Simulation summary

formula, symmetry, case, theory, net unpaired spin inside the atomic Voronoi polyhedron [electrons], s-projected spin magnetization within the atom's PAW sphere [electrons], p contribution to the site's PAW-sphere spin magnetisation [electrons], integrated d spin density inside the atomic PAW sphere [electrons]
Si (silicon), -, "H interstitial defect adjacent to a C interstitial defect (H_i–C_i), charge 0, spin 1/2, about C1 symmetry, nucleus: Si with 1 C at 1.89 Å and 3 Si at 2.32 to 2.43 Å, 3.15 Å from the atom with the most spin", HSE06, 0.016, 0.006, 0.005, 0.001
4H-silicon carbide, #186, "Zn replacing Si (ZnSi), 4H polytype, charge +1, spin 3/2, on the hexagonal site of Si, about C3v symmetry, nucleus: Si with 4 C at 1.87 to 1.89 Å, 1.87 Å from the atom with the most spin, mean of 6 alike", HSE06, 0.007, -0.003, -0.002, 0.010